Computed values

r2SCAN meta-GGA predicts that NbCo2Ni in R-3m has a mean Bader atomic volume of niobium of 12.2 Å3, a mean Bader atomic volume of cobalt of 11.7 Å3 and a mean Bader atomic volume of nickel of 11.9 Å3.

r2SCAN meta-GGA predicts that KNaSO4 in P3m1 has a compression modulus of 40 GPa.

r2SCAN meta-GGA gives Y5Mg4Zr in P4/mmm a stiffness matrix element C11 of 68.4 GPa, a stiffness matrix element C12 of 28.1 GPa, a stiffness matrix element C13 of 40.7 GPa, a stiffness matrix element C33 of 56.8 GPa, a stiffness matrix element C44 of 47.6 GPa and a stiffness matrix element C66 of 35.4 GPa.

r2SCAN meta-GGA predicts that Ni3PdZn4 in R-3m has a mean Bader atomic volume of nickel of 12.3 Å3, a mean Bader atomic volume of palladium of 16.2 Å3 and a mean Bader atomic volume of zinc of 11.2 Å3.